First-principles data

compound & system & theory & remark & shortest bond length Br-Ru (to the surface) [Å] & longest bond length Br-Ru (to the surface) [Å] & height above the adsorbate-free surface's top heavy atom [Å] \\
\hline
clean RuAl(110) & Br atom (bonded to 2 Ru of the surface; one of 2 alike) of reacted Br2 (split into 2 × Br (on Ru)), 1.00 nm⁻² coverage & r2SCAN+rVV10 & other products may be lower & 2.54 & 2.55 & 2.1 \\
adsorbate-free Ru (0001) facet & Br atom (bonded to 3 Ru of the surface) of adsorbed atomic Br, 0.99 nm⁻² coverage & r2SCAN+rVV10 & - & 2.58 & 2.59 & 2.1 \\